Calculated properties

Task: estimate the r2SCAN+rVV10 result for KSrVO₄(111) surface (Pnma).
Answer: surface energy σ 0.76 J/m2

Q: What does r²SCAN give for Ir3Ge7-type Mo₃Sb₇(211) surface?
A: The E_vac − E_F is 4.48 eV.

Task: estimate the r²SCAN result for Fe₄Ni (R3̄m).
Answer: shear modulus μ 83 GPa and Young's modulus of elasticity 216 GPa

Q: What does r2SCAN+rVV10 give for Y₂CuTe (Cmcm)?
A: The formation enthalpy is -0.87 eV/atom.

Task: estimate the the study of a defect (r2SCAN+rVV10, against HSE06's band edges, with one trapped carrier's self-interaction removed) result for an antimony atom occupying a tellurium lattice site in ordered ZnTe₀.₅Se₀.₅ (P4̄m2).
Answer: defect formation energy for a midgap Fermi level, minimized over the allowed atomic chemical potentials 0.56 eV

Task: estimate the r²SCAN result for Cu₂InBSe₄(111) surface (I4̄2m) (remark: may be polar).
Answer: surface energy σ 0.44 J/m2

Q: What does r²SCAN give for Ba₃Ge₂O₇ (I4/mmm)?
A: The mass density is 6.78 g/cm^3, the energy relative to competing phases is 169 meV/atom and the cohesive energy is 5.27 eV/atom.

Task: estimate the r²SCAN result for NdAg₆Zn₆(130) surface (Immm).
Answer: surface energy σ 1.12 J/m2

Q: What does derived from HSE06, and from the study of self-trapping (r2SCAN, with the carrier's self-interaction removed), with any spin-orbit correction give for TiSnO4 (Cmmm)?
A: The theoretical self-trapped electron level above the VBM (any SOC correction included in the gap) is 2.41 eV.

Task: estimate the r²SCAN result for Ta₄GaSi(100) surface (P4/mcc).
Answer: surface energy σ 2.84 J/m2

Q: What does r²SCAN give for Nb₂MoB₂ (P4/mbm)?
A: The bulk elastic modulus is 274 GPa.

Q: What does r²SCAN give for PdCu₄(121) surface (P4₂/m)?
A: The surface energy σ is 1.72 J/m2.